Formula & Space group & System & Theory & Remark & Calculated VBM–CBM gap [eV] & experiment \\
\hline
La2Zr2S7 & Fd-3m & - & HSE06 & - & 2.29 & - \\
MnCu$_{14}$Sn & P4/mmm & - & HSE06 & - & 0.00 & - \\
MnCu$_4$S$_5$ & I$\bar{4}$ & biaxially strained by -2% in the (001) plane & BEEF-vdW & - & 0.00 & - \\
carbon ditelluride & P$\bar{3}$m1 & - & HSEsol & - & 0.00 & - \\
Mg$_2$SnSiN$_4$ & I$\bar{4}$2m & under an applied pressure of 1.5 GPa & DD-r2SCANH & - & 3.36 & - \\
ordered Ge$_{0.75}$Si$_{0.25}$C & Pm & - & HSE06 & - & 0.00 & - \\
Sn$_2$Pb$_7$Si & Cm & - & r²SCAN & - & 0.00 & - \\
C$_{18}$H$_{10}$Br$_2$N$_2$O$_4$ & P2$_1$/c & under an applied pressure of 1 GPa & HSE06+D3(BJ) & - & 2.29 & - \\
Ca$_3$Ni$_7$SiGe & R$\bar{3}$m & ordered R$\bar{3}$m structure with 100% unlike-atom pairs & HSE06 & - & 0.00 & - \\
rhombohedral bismuth & R$\bar{3}$m & +2% biaxial (10$\bar{1}$0) strain at constant perpendicular cell length & HSE06 & - & 0.00 & unstrained Bi (R-3m): smallest direct gap = 0.01 eV (semimetal, gap at L point, approximate) \\
BaCoBi$_2$ & Cmcm & antiferromagnetic order between adjacent (001) planes & r²SCAN & - & 0.00 & - \\
KLaSb & Imm2 & at 6 GPa & WC & - & 0.00 & - \\
Ba$_2$AuSe$_2$Br & R$\bar{3}$m & - & DD-RSH-CAM & - & 3.83 & - \\
Mo$_2$RuCo & P4/mmm & - & r2SCAN+rVV10 & - & 0.00 & - \\
beta-polonium & - & - & HSE06 & - & 0.00 & band gap = 0 eV (β, simple rhombohedral, metallic, no gap) \\
K3In2Br5 & I4/mmm & -1.2% biaxial strain in the (100) plane & HSE06 & - & 2.28 & - \\
KSrHfNbO6 & F-43m & - & HSE06 & - & 3.95 & - \\
BaSr$_4$Y$_4$ & I4/mmm & lattice fixed to that of BaSr$_4$Ca$_4$ & HSE06 & - & 0.00 & - \\
Sn2Te3 & R-3m & on the lattice of Pt2Te3 & TM & - & 0.00 & - \\
Pd$_3$CoPtNi$_5$ & Pm & biaxially strained by +3% in the (001) plane & r²SCAN & - & 0.00 & - \\
NbHf2Te3SSe2 & Cm & - & r2SCAN+D3(BJ) & - & 0.00 & - \\
LuCu$_2$As$_2$ & P$\bar{3}$m1 & - & HSEsol & - & 0.00 & - \\
germanium diselenide & I$\bar{4}$2d & biaxially strained by +1.6% in the (001) plane & rVV10 & doubtful: it relaxed to a cell whose proportions differ from the given one's by over 8% & 1.06 & unstrained GeSe2 (amorphous): optical gap = 2.1 eV (298 K) \\
WMoRu$_5$Ag & Amm2 & +2.4% biaxial (001) strain at constant perpendicular cell length & WC & - & 0.00 & - \\